With BLYP, we obtain for Co substituting for Tl (site 1 of 2) in RbScTl2Cl6 [R3] (1 in 6) a calculated occupied-unoccupied gap of 0.750 eV.
With vdW-DF2, we obtain for the tetragonal La2AsTe (110) surface [P4/mmm] (film thickness 9.4 Å) (remark: doubtful) an average DOS within approximately ±0.2 eV of the Fermi level of 0.397 states/eV per atom.